Simulation summary

Crystal, Functional, Energy from the start [eV]
"Si: the Si(001) surface with 1 Br, 1 P and 1 Si added, structure 0080bb", PBEsol, -0.19